Calculated properties

- BaReO3Cl3 (space group P21): r²SCAN E$_{f}$ -1.99 eV/atom
- ZnSiP$_{2}$ (zinc silicon phosphide) (space group P$\bar{4}$m2, no. 115): HSEsol E$_{f}$ -0.34 eV/atom; vs experiment: ZnSiP2 (I-42d): formation enthalpy -123.9 kJ/mol
- K$_{2}$GeSe$_{3}$ (space group P$\bar{1}$, no. 2): HSE E$_{f}$ -0.97 eV/atom
- BaMo(PO$_{4}$)$_{2}$ (space group C2/m, no. 12): r²SCAN E$_{f}$ -2.60 eV/atom